First-principles data

Ti3V [Immm], (010) surface by r²SCAN -> work function 4.29 eV
CoPt8 [I4/mmm], (301) surface by BEEF-vdW, on RPBE's structures -> adsorption energy of H by BEEF-vdW -0.27 eV, adsorption energy of S by BEEF-vdW -1.64 eV, adsorption energy of H less that of S by BEEF-vdW 1.37 eV